DFT results

At the rev-vdW-DF2 level, the reaction RuCp2* → Ru(cyclo[CCHCHCHCH])(Cp)* + H* on Ru(0001) precovered with 10.1 O per nm² (lateral cell area: 1.59 nm²) (remark: the barrier may be too low, as DFT didn't follow the whole path) shows a breaking C-H bond distance at the TS of 1.70 Å, a rigid-slab imaginary frequency at the first-order saddle point, given as a positive number of 317 cm-1, a net atomic Bader charges summed over the adsorbate in the transition state of 0.44 e and a ΔZPE‡ (forward) of -0.11 eV.